DFT results

- orthorhombic SrCaPt2Cd (Imm2, #44): PET-MAD-S 1.6 (machine-learned potential) lowest optical phonon at the zone centre (negative if imaginary) 73.38 cm⁻¹
- orthorhombic ZnCd2HgSe4 (Pmm2, #25): PET-OMAD-S+D3(BJ) (machine-learned potential) lowest optical phonon at the zone centre (negative if imaginary) 20.53 cm⁻¹, mean lattice thermal conductivity at 300 K 1.265 W/(m K), mean lattice thermal conductivity at 300 K with a single isotope of each element 1.274 W/(m K)
- rhombohedral Mg2Cd3S3Te2 (R3m, #160), -0.8% uniaxial strain parallel to [11-20]: HSE06 (remark: without LO-TO splitting) highest zone-center phonon 369 cm⁻¹
- orthorhombic Rb2Au2SeS3 (Amm2, #38): PBEsol shear modulus (Hill average) 12.59 GPa, Young's modulus (Hill average) 32.41 GPa, highest zone-centre vibration of the computed cell 324.7 cm⁻¹, energy of mixing from RbAuS2 and RbAuSe2 in the P4/mbm structure 3.310 meV/atom, Poisson's ratio (Hill average) 0.287, longitudinal speed of sound in a polycrystal 2.708 km/s